{"formula": "Bi2TeO6", "sg": "P2_1/c", "xc": "r²SCANh, of the electrons alone, at long wavelengths", "birefringence": 0.087, "refractive index": 2.267}
{"formula": "Ti3AlN4", "sg": "Pm-3m", "xc": "r²SCAN", "density [g/cm³]": 5.08, "energy above competing phases [meV/atom]": 169, "cohesive energy [eV/atom]": 6.29, "states at Fermi level [per eV per atom]": 0.37}
{"formula": "NiMgF6", "sg": "Fm-3m", "xc": "r²SCAN", "energy of formation [eV per atom]": -2.45}
{"formula": "SnCdAg2Te4", "sg": "I-42m", "xc": "r²SCAN", "energy of formation [eV per atom]": -0.27}